DFT results

Calculations on the transition state of the gas-phase ligand exchange Rh(EtCp)(cod) + AlH3 → RhH(cod) + AlH2(EtCp) (singlet path, step 1 of 2; cod: 1,5-cyclooctadiene) with ωB97X-D3(BJ) yield a magnitude of the imaginary wavenumber of 221 1/cm, an internuclear distance R(Rh–Al) of the additional bond between the two reactant fragments of 2.96 Å, a Mayer bond order of the additional Rh–Al bond between the two reactants of 0.20 and a Hirshfeld fragment charge (first reactant) of 0.27 e.
Calculations on the TS of the ligand exchange Nb(CH3)3Cl2(g) + Zn(C2H5)2(g) → Nb(C2H5)(CH3)3Cl(g) + Zn(C2H5)Cl(g) (via the spin-singlet route) with ωB97X-D3(BJ) yield a magnitude of the imaginary wavenumber of 57 1/cm, an internuclear distance R(Nb–Zn) of the additional bond between the two reactant fragments of 2.79 Å, a Mayer bond order of the additional Nb–Zn bond between the two reactants of 0.16, an internuclear distance R(Nb–H) of the additional bond between the two reactant fragments of 2.35 Å, a Mayer bond order of the additional Nb–H bond between the two reactants of 0.12 and an internuclear distance R(C–Zn) of the additional bond between the two reactant fragments of 2.31 Å.
Calculations on the gas-phase silylation TS for GeH4 + Si2Cl6 → GeH3SiCl3 + SiHCl3 (via the spin-singlet route) with ωB97X-D3(BJ) yield a magnitude of the imaginary wavenumber of 330 1/cm, an internuclear distance R(Ge–Si) of the additional bond between the two reactant fragments of 2.76 Å, a Mayer bond order of the additional Ge–Si bond between the two reactants of 0.34 and a Hirshfeld fragment charge (first reactant) of 0.24 e.
Calculations on the transition state of the gas-phase oxidative addition Rh(acac) + HF → RhH(acac)F (singlet path; acac: acetylacetonate) with ωB97X-D3(BJ) yield a magnitude of the imaginary wavenumber of 1069 1/cm and a Hirshfeld fragment charge (first reactant) of 0.22 e.
With ωB97X-D3(BJ), we obtain for the gas-phase TS connecting the reactants Si(OCH3)3(CH2CH2CH3) and Si(OH)(OSiH3)3 with the products Si(OH)(OCH3)2(CH2CH2CH3) and Si(OCH3)(OSiH3)3 (singlet path, step 1 of 2; second reactant: a molecular model of a lone silanol; surface modeled: silica) a magnitude of the imaginary wavenumber of 66 1/cm and a Hirshfeld fragment charge (first reactant) of 0.11 e.
Calculations on the TS of the ligand exchange SnCl2(g) + SiF4(g) → SnClF(g) + SiClF3(g) (reaction step 1 of 2 on the singlet potential energy surface) with ωB97X-D3(BJ) yield a magnitude of the imaginary wavenumber of 76 1/cm and a Hirshfeld fragment charge (first reactant) of 0.21 e.
Calculations on the transition state of the gas-phase abstraction Ru(MeCp)2 + NH2 → Ru(cyclo[C(CH2)CHCHCHCH])(MeCp) + NH3 (on the doublet potential energy surface) with ωB97X-D3(BJ) yield a magnitude of the imaginary wavenumber of 1833 1/cm, a Hirshfeld fragment charge (first reactant) of 0.06 e and a sum of atomic spin populations over the first reactant of 0.47.
With ωB97X-D3(BJ), we obtain for the TS of the protolysis Al(CH3)2F(g) + HF(g) → Al(CH3)F2(g) + CH4(g) (via the spin-singlet route) a magnitude of the imaginary wavenumber of 468 1/cm and a Hirshfeld fragment charge (first reactant) of -0.04 e.
With B3LYP-D4/C-PCM, we obtain for the second transition state in the aqueous cleavage of the Ga-O bond of Ga(OH)2(H2O)-OGa(OH)2(H2O) (a cluster model of Ga2O3) by two HF (3 further explicit waters, etchant at 1 mol/L, its parts already together, a path on which the metal first binds the new group; at this point: Ga-F forms) a magnitude of the imaginary wavenumber of 52 1/cm and an attack angle relative to the bond to the leaving group of 76 deg.
With ωB97X-D3(BJ), we obtain for the TS of the protolysis TiCl4(g) + HBr(g) → TiBrCl3(g) + HCl(g) (via the spin-singlet route) a magnitude of the imaginary wavenumber of 461 1/cm and a Hirshfeld fragment charge (first reactant) of -0.01 e.
Calculations on the first transition state in the aqueous cleavage of the Hf-O bond of Hf(OH)3-OTi(OH)3 (a cluster model of doped or mixed HfO2) by HCl (3 further explicit waters, etchant at 1 mol/L, its parts already together, a path on which the metal first binds the new group; at this point: Hf-Cl forms) with B3LYP-D4/C-PCM yield a magnitude of the imaginary wavenumber of 63 1/cm and an attack angle relative to the bond to the leaving group of 65 deg.
With ωB97X-D3(BJ), we obtain for the transition state of the gas-phase protolysis NbHCl4 + H2 → NbH2Cl3 + HCl (singlet path) a magnitude of the imaginary wavenumber of 457 1/cm, an internuclear distance R(Nb–H) of the additional bond between the two reactant fragments of 2.15 Å, a Mayer bond order of the additional Nb–H bond between the two reactants of 0.16 and a Hirshfeld fragment charge (first reactant) of -0.01 e.
Calculations on the transition state of the gas-phase ligand exchange Ru(acac)2(CO)2 + Al(CH3)3 → Ru(acac)(CH3)(CO)2 + Al(acac)(CH3)2 (singlet path; acac: acetylacetonate) with ωB97X-V yield a magnitude of the imaginary wavenumber of 127 1/cm and a Hirshfeld fragment charge (first reactant) of 0.29 e.
Calculations on the transition state for the protolysis reaction Al(CH3)2Cl + (CH3)3CNH2 → Al((CH3)3CNH)(CH3)Cl + CH4 in the gas phase (via the spin-singlet route) with ωB97X-D3(BJ) yield a magnitude of the imaginary wavenumber of 1528 1/cm, an internuclear distance R(Al–H) of the additional bond between the two reactant fragments of 1.79 Å, a Mayer bond order of the additional Al–H bond between the two reactants of 0.18 and a Hirshfeld fragment charge (first reactant) of -0.07 e.
Calculations on the transition state of the gas-phase ligand exchange NiCp(NO) + AlH3 → NiH(NO) + AlH2Cp (singlet path, step 1 of 2) with ωB97X-D3(BJ) (remark: spin-contaminated) yield a magnitude of the imaginary wavenumber of 109 1/cm, an internuclear distance R(Ni–Al) of the additional bond between the two reactant fragments of 2.80 Å, a Mayer bond order of the additional Ni–Al bond between the two reactants of 0.14, a Hirshfeld fragment charge (first reactant) of 0.20 e and an absolute value of the total spin population summed over the first reactant's atoms of 0.01.
With ωB97X-D3(BJ), we obtain for the TS of the ligand exchange Pt(CH3)F5(g) + Al(CH3)3(g) → Pt(CH3)2F4(g) + Al(CH3)2F(g) (S = 1 pathway) a magnitude of the imaginary wavenumber of 71 1/cm, a Hirshfeld fragment charge (first reactant) of -0.32 e and a sum of atomic spin populations over the first reactant of 1.03.